First-principles data

Formula & Case & Functional & Remark & Result \\
\hline
N vacancy near the Si3N4/Al0.25Ga0.75N interface, polar faces of Al0.25Ga0.75N & 0.8 Å into the Al0.25Ga0.75N from interface 2 (N-face (000-1) Al0.25Ga0.75N against Si3N4), site bonded to 3 Ga + 1 Si & hybrid DFT (HSE06) & one site in one model; one charge is only metastable; this method missed its lab check & trap energy ET − EV for the -1/-2 transition, with respect to the Al0.25Ga0.75N valence band 4.24 eV; (-1/-2) charge transition level below the CBM of Al0.25Ga0.75N -0.52 eV; (-1/-2) charge transition level above the VBM of amorphous Si3N4 3.76 eV; trap depth below the conduction band of amorphous Si3N4, -1/-2 transition 0.69 eV \\
near-interface N dangling bond in Al2O3/Al0.25Ga0.75N(0001) with two N-Ga back bonds and one N-Al back bond & N-face Al0.25Ga0.75N(000-1)/Al2O3, interface no. 2, 1.3 Å on the Al0.25Ga0.75N side & DFT (r2SCAN) & one site in one model; the same calculation in HSE06 failed its lab check on Si and SiC & trap energy ET − EV for the 0/-1 transition, with respect to the Al0.25Ga0.75N valence band 1.04 eV \\